Computed values

Zr2Co2Zn in Immm by r²SCAN => volume 15.8 Å³/atom
barium metatantalate (BaTa2O6) in Pbam by HSEsol => magnetic moment 0.00 μB/atom
perovskite calcium tin oxide by the study of doping limits (r2SCAN, against HSE06's band edges) => p-type doping limit above the valence-band top 1.47 eV, n-type doping limit below the conduction-band bottom -0.32 eV
MgPtIn in Pnma, (100) surface by r2SCAN+rVV10 => work function 3.42 eV